First-principles data

1. Ba2(BO3)Br (space group P-3m1): r2SCAN+rVV10 formation energy -3.00 eV/atom
2. monoclinic Ag5In5Sn2(SO4)12 (space group P2/m, No. 10): HSE06 hybrid DFT net magnetic moment 0.00 μB/atom
3. trigonal KW7N12 (space group P-31m, No. 162): BEEF-vdW volume 13.4 Å³/atom
4. orthorhombic Co16Al15B (space group Cmmm, No. 65): r2SCAN meta-GGA density 6.33 g/cm³, energy above competing phases 52 meV/atom, cohesive energy 4.71 eV/atom, states at Fermi level 0.17 per eV per atom
5. LiAu7 (space group I4/mmm): r2SCAN meta-GGA formation energy -0.18 eV/atom
6. hexagonal CsTh6Al9Si7As2 (space group P-6m2, No. 187): r2SCAN meta-GGA formation energy -0.54 eV/atom
7. triclinic La2IrTa3O12 (space group P-1, No. 2): r2SCANh theoretical band gap 3.62 eV
8. rhombohedral Zn5SeS4 (space group R3m, No. 160): HSE06+D3 net magnetic moment 0.00 μB/atom
9. NaSc7Ta4WC9F6 (space group Cm): r2SCAN meta-GGA formation energy -1.78 eV/atom
10. monoclinic ScTa24As16S16 (space group Pm, No. 6): r2SCAN meta-GGA mean surface energy of the equilibrium shape 0.74 J/m², share of the equilibrium shape on its main form of face 65 %, flatness of the equilibrium shape 3.89, elongation of the equilibrium shape 1.08, sphericity of the equilibrium shape 0.68, formation energy of a 5 nm particle -0.795 eV per atom
11. Bi3PtGe2O11 (space group P222): r2SCAN meta-GGA formation energy -1.35 eV/atom
12. tetragonal KNa2Ba2H5Br2 (space group I4/mmm, No. 139): r2SCAN meta-GGA net magnetic moment 0.00 μB/atom
13. orthorhombic MgRhIn2 (space group Cmcm, No. 63): r2SCAN meta-GGA volume 20.0 Å³/atom
14. trigonal MgCd3Sb8Si2Br16 (space group P3m1, No. 156): r2SCAN+rVV10 density 4.49 g/cm³, energy above competing phases 38 meV/atom, cohesive energy 2.79 eV/atom
15. tetragonal Y2Ir2Se (space group I4/mmm, No. 139): r2SCAN meta-GGA net magnetic moment 0.00 μB/atom
16. hexagonal In2Se (space group P63/mmc, No. 194): r2SCAN meta-GGA formation energy -0.37 eV/atom
17. orthorhombic Sc5SbSe4 (space group Immm, No. 71): r2SCAN meta-GGA density 5.14 g/cm³, energy above competing phases 44 meV/atom, cohesive energy 4.93 eV/atom, states at Fermi level 0.57 per eV per atom
18. trigonal Cu3Al7O12 (space group P-31m, No. 162): r2SCAN meta-GGA formation energy -2.70 eV/atom
19. monoclinic CrTaMo2O10 (space group P21/m, No. 11): r2SCAN+U overpotential of oxygen evolution 0.26 V, free energy of the step from OH to O 1.28 eV, free energy of adsorbed OH 1.49 eV
20. monoclinic (NS2)(AsF6) (space group C2/m, No. 12): r2SCAN+rVV10 density 2.93 g/cm³, energy above competing phases 60 meV/atom, cohesive energy 3.46 eV/atom; vs experimental value: density 2.66 g/cm³ (monoclinic, single crystal, 293 K, X-ray density, X-ray diffraction)
21. rhombohedral Na3C2As (space group R-3m, No. 166): DFT (PBEsol) volume 19.7 Å³/atom
22. triclinic Li7Ag32AuF40 (space group P1, No. 1): r2SCAN meta-GGA bulk modulus 60 GPa
23. YCuMg2W4O16 (space group P2/c): HSE06 hybrid DFT density 7.05 g/cm³
24. Na2S·5H2O (space group Cmcm): r2SCAN+rVV10 hole self-trapping energy 0.65 eV, depth of the self-trapped hole's level 1.62 eV
25. tetragonal CrO(PO4) (space group P4/n, No. 85): SCAN theoretical least direct gap 1.82 eV
26. monoclinic Ac2TiO5 (space group P21/c, No. 14): HSE06 hybrid DFT theoretical band gap 4.97 eV
27. AlP (space group P4/nmm): r2SCAN+rVV10 shear modulus 25 GPa, Young's modulus 60 GPa
28. Hf2GeSeS4 (space group P3m1), (0001) surface: r2SCAN meta-GGA surface energy 0.04 J/m2
29. triclinic NaMgAl13Te20 (space group P1, No. 1): DD-RSH-CAM with spin-orbit coupling theoretical excess of the least direct gap over the band gap by DD-RSH-CAM 0.03 eV
30. orthorhombic RbGa3O5(101) surface (space group Pna21, No. 33): r2SCAN meta-GGA (remark: perhaps lowered by a distortion) surface energy 0.96 J/m2
31. NaB13C2 (space group Imma): the study of doping limits (r2SCAN, against HSE06's band edges) p-type doping limit above the valence-band top -0.59 eV, n-type doping limit below the conduction-band bottom 0.34 eV
32. monoclinic CoTi2Te4 (space group P2/c, No. 13): r2SCAN meta-GGA volume 23.8 Å³/atom